Calculated properties

DFT (r2SCAN) gives Sr2ScTaO6 in P4/mmm a formation enthalpy of -3.46 eV atom⁻¹.

As measured, MnS (α, Fm-3m) has an ordered moment of 5 μB (for Mn, low temperature, neutron diffraction). DFT-PBEsol predicts that MnS in Cmc2₁ has a largest on-site spin moment of 3.876 μB.

PET-OMat-S+D3(BJ) (machine-learned potential) gives Ga3AlAs3Sb in Cm a V/N of 24.3 Å3/atom.

DFT-PBEsol gives a sheet of GeBiSbTe4 (+1% biaxial strain in its plane) a mean NN distance of 2.980 Å, a distance between the outermost atomic planes of 10.93 Å, a min. Ge–1NN distance of 2.822 Å and a maximum distance from Ge to its first-shell neighbors of 2.822 Å.

DFT-PBEsol gives Cu₄InGa₃O₈ in P-3m1 a me* of 0.52 m_0.

GLLB-SC gives a nanosheet of BiSbSe₃ a me* of 0.14 m_0.

PBE+D3(BJ) predicts that W₄SeS₇ in Cm ((100)-plane biaxial strain: -3.6%, cell clamped out of plane) has a mh* (harmonic average over directions) of 0.804 m_0, a strain energy per atom of 47.00 meV/atom and an average of the two in-plane principal stresses (tension taken as positive) of -12.49 GPa.

DFT-PBE gives Sr2TiRuO6 in I4/m a V/N of 12.3 Å3/atom.

DFT (LDA) predicts that SnPtS₂Se₂ in Pm (P = 8 GPa) has a V/N of 18.3 Å3/atom.

DFT-PBE predicts that PdCrO₂ in C2/m (uniaxial [010] strain of +3%) has a V/N of 11.5 Å3/atom.

DFT-PBE predicts that Pb2ZrSnO6 in P4/mmm (remark: doubtful: it includes the strain energy of another functional's geometry) has a formation enthalpy of -1.84 eV atom⁻¹.

GW (G0W0 from PBE) predicts that GeSi3 in P3m1 has a theoretical E_gap of 0.85 eV.

DFT-PBEsol gives a nanosheet of BiSbSeTe₂ a me* of 0.09 m_0.

rSCAN predicts that Sc₂AlGaO₆ in Cm (+2.4% (010) biaxial strain) has a me* of 0.58 m_0.

DFT (r2SCAN) predicts that HfZr3Se8 in C2/m has an a-axis lattice constant of 16.27 Å, a b of 3.857 Å, a unit-cell edge length c of 12.15 Å, a calculated density of 5.755 g/cm^3, a mean NN distance of 2.677 Å and a β (conventional cell) of 124.9 deg.

As measured, HfSiO4 (hafnon (zircon structure), I41/amd) has a formation enthalpy of -2050.6 kJ/mol (298 K, drop solution calorimetry). DFT-PBE gives HfSiO₄ in F-43m a formation enthalpy of -3.06 eV atom⁻¹.

PBE+D3 predicts that In₃GaSe₃S in P3m1 has a mh* (harmonic average over directions) of 0.148 m_0.

DFT-PBE gives ScInN₂ in R-3m (uniaxial [0001] strain of +3%) an a-axis lattice constant of 3.255 Å, a unit-cell edge length c of 32.74 Å, a calculated density of 6.227 g/cm^3, a mean NN distance of 2.308 Å, a min. In–1NN distance of 2.354 Å and a maximum distance from In to its first-shell neighbors of 2.359 Å.

HSE06@PBE gives PbGe₂SiO₈ in C2 a theoretical E_gap of 3.22 eV.

DFT (r2SCAN) gives ZrTa₂Si₆ in C222 (-0.8% (010) biaxial strain) a V/N of 14.9 Å3/atom.

DFT-PBEsol predicts that a nanosheet of HfSnS₄ (uniaxial ε = +4.5% along the shortest lattice translation) has a conduction band minimum below the vacuum level of 6.22 eV.

DFT-PBE gives MnHgSSe in P3m1 (P = 1 GPa) a largest on-site spin moment of 4.790 μB.

DFT-PBEsol predicts that Hf3ZrO8 in I-42m has a me* of 0.81 m_0.

DFT (LDA) gives Ga₄B₃P₇ in Cm (uniaxial [001] strain of +1.5%) a mh* (harmonic average over directions) of 0.266 m_0.